Calculated properties

rev-vdW-DF2 run on clean aluminum (111) surface, ordered monolayer of the alkyne C6H10 (R-C≡CH → RCC* + ½ H2, R = butyl), 4.84 molecules per nm², 1 per cell (remark: not checked against measurements) finished: work function of the uncoated surface = 4.30 eV
BEEF-vdW on rev-vdW-DF2 geometries run on clean iridium (111) surface, ordered monolayer of the sulfonic acid C8H18O3S (R-SO3H → RSO3* + ½ H2, R = octyl), 4.49 molecules per nm², 2 per cell (remark: not checked against measurements) finished: work function of the uncoated surface = 5.72 eV